At the phonons alone in PBEsol, with the spins held in order, at 300 K level, Fe10GaB3 in Fm-3m shows a mean free path of conduction electrons at 300 K limited by lattice vibrations alone of 3.5 nm and a phonon contribution to the electrical resistivity at 300 K of 120.79 μΩ·cm.
At the phonons alone in PBEsol, with the spins held in order, at 300 K level, Mn7Pd9 in I4/mmm shows a mean free path of conduction electrons at 300 K limited by lattice vibrations alone of 33.3 nm and a phonon contribution to the electrical resistivity at 300 K of 13.02 μΩ·cm.
According to phonons alone in PBEsol, with the spins held in order, at 300 K, MnNi5 in Cmmm has a mean free path of conduction electrons at 300 K limited by lattice vibrations alone of 22.2 nm and a phonon contribution to the electrical resistivity at 300 K of 6.20 μΩ·cm.
At the phonons alone in PBEsol, with the spins held in order, at 300 K level, Fe5Ir7 in Cmmm shows a mean free path of conduction electrons at 300 K limited by lattice vibrations alone of 3.8 nm and a phonon contribution to the electrical resistivity at 300 K of 30.12 μΩ·cm.
According to phonons alone in PBEsol, with the spins held in order, at 300 K, Fe9Co7 in Pm-3m has a mean free path of conduction electrons at 300 K limited by lattice vibrations alone of 58.6 nm and a phonon contribution to the electrical resistivity at 300 K of 2.39 μΩ·cm.
According to phonons alone in PBEsol, with the spins held in order, at 300 K, Fe3Zn5 in Cmmm has a mean free path of conduction electrons at 300 K limited by lattice vibrations alone of 19.0 nm and a phonon contribution to the electrical resistivity at 300 K of 8.57 μΩ·cm.
At the phonons alone in PBEsol, with the spins held in order, at 300 K level, YFe10Si2 in Immm shows a mean free path of conduction electrons at 300 K limited by lattice vibrations alone of 3.5 nm and a phonon contribution to the electrical resistivity at 300 K of 58.29 μΩ·cm.
According to phonons alone in PBEsol, with the spins held in order, at 300 K, ScMn2Pd9 in P4/mmm has a mean free path of conduction electrons at 300 K limited by lattice vibrations alone of 11.7 nm and a phonon contribution to the electrical resistivity at 300 K of 17.36 μΩ·cm.
At the phonons alone in PBEsol, with the spins held in order, at 300 K level, MnNi7As2 in I4/mmm shows a mean free path of conduction electrons at 300 K limited by lattice vibrations alone of 7.6 nm and a phonon contribution to the electrical resistivity at 300 K of 35.36 μΩ·cm.